1. F diffusion along the Σ5 (310)[001] symmetric tilt grain boundary in bcc W: r²SCAN (remark: this method missed its lab check) F interstitial migration barrier along [001] 0.60 eV, F interstitial migration barrier along [1-30] 1.50 eV
2. interphase-boundary diffusion of F along coincidence-matched Ir(111)/O-terminated α-quartz SiO2(0001), 13:4 heterointerface supercell, azimuthal angle 13.9°, misfit strain of -0.4% and -0.4% accommodated in SiO2: r²SCAN (remark: this method missed its lab check; an idealized interface; metastable, as the host can rebuild around the defect; some host atoms leave their sites in the lowest form; the defect probably lies lower away from the interface) F interstitial migration barrier along [-101] 1.29 eV, F interstitial migration barrier along [1-21] 1.29 eV